Simulation summary

Q: What does RPBE//r2SCAN+rVV10 give for the etch step H(g) → H (on its neighbour Si), with the surface's Ge-Si parted (the first reaction of H• near the Ge-Si back bond of (*Si)2(*SiH)GeH) on Si0.5Ge0.5(100)-(2×1) with one H per dimer atom (at a site where one Si atom starts bonded to Si at 2.35, Ge at 2.38, Ge at 2.40, Ge at 2.41 Å, 1.22 nm² cell) (remark: not checked against measurements; its electronic state is in doubt; one random arrangement of the alloy)?
A: The reaction energy (from the separated reactants to the product) is -1.11 eV.

Task: estimate the r2SCAN+rVV10 result for the reaction Mg* + DME(g) → Mg(DME)* (DME = 1,2-dimethoxyethane) at a top Mg atom (originally bonded to 5 Cl) on MgCl2(10-14) (1.56 nm² cell) (remark: not checked against measurements).
Answer: reaction energy of the ligand's uptake -1.36 eV